HgCdMg2Se4 (space group Pm) | DFT (PBEsol) | lowest optical phonon at the zone centre (negative if imaginary): 20.86 cm⁻¹
β-MoSi2 (space group P6222) | DFT (r2SCAN) | theoretical band gap: 0.2 eV
Mo3Ta4 (space group P6/mmm) | DFT (PBEsol) | lowest optical phonon at the zone centre (negative if imaginary): 91.47 cm⁻¹
InGa3Sb4 (space group P3m1) | DFT (PBEsol) (remark: doubtful) | lattice thermal conductivity along the c axis at 300 K: 8.253 W/(m K)
LiAg3TiSe4 (space group P-43m) | hybrid DFT (HSE06) | volume: 26 Å³/atom
CuRh2Ta (space group P4/mmm) | DFT (PBEsol) | density of states within about 0.2 eV of the Fermi level: 0.164 states/eV per atom | mean Fermi velocity: 5.592 10⁵ m/s | shear modulus (Hill average): 116.4 GPa | Young's modulus (Hill average): 303.4 GPa | elastic constant C11: 372.1 GPa | elastic constant C12: 165.5 GPa
Be5Se2Te3 (space group I-4m2) | DFT (r2SCAN) | theoretical smallest direct gap: 2.375 eV
W2TaZrSi2 (space group Fmm2) | PET-OMat-S (machine-learned potential) | shear modulus (Hill average): 102.2 GPa | Young's modulus (Hill average): 264.5 GPa | Poisson's ratio (Hill average): 0.294 | longitudinal speed of sound in a polycrystal: 5.386 km/s | transverse speed of sound in a polycrystal: 2.907 km/s | elastic Debye temperature: 383.9 K
NiYB2 (space group Amm2), uniaxial strain ∥ [100]: +1.5% | DFT (r2SCAN) | lattice constant a: 3.885 Å | lattice constant b: 4.776 Å | lattice constant c: 5.934 Å | density: 5.104 g/cm³ | mean distance to the nearest neighbour: 1.970 Å | shortest distance from Y to its first shell of neighbours: 2.738 Å
Pt4Si3Ge (space group R3m) | hybrid DFT (HSE06) | energy of formation: -0.6 eV/atom
AlMg2Li3Y3La3 (space group Imm2) | hybrid DFT (HSE06) | volume: 28 Å³/atom
3R-TaSe2, at 4 GPa | HSE06+D3(BJ) | lowest optical phonon at the zone centre (negative if imaginary): 158.4 cm⁻¹
GaIr3Y2 (space group R-3m) | PET-OMat-S (machine-learned potential) | energy of formation: -0.8 eV/atom
GaIrBe4 (space group F-43m) | DFT (PBEsol) (remark: doubtful: the gap is so narrow that the bands may be inverted) | mean electron mass: 0.13 m_e
B2 FeSi | TM | volume: 10 Å³/atom
Cs2HgPbCl6 (space group Fm-3m) | hybrid DFT (HSE06) | volume: 34 Å³/atom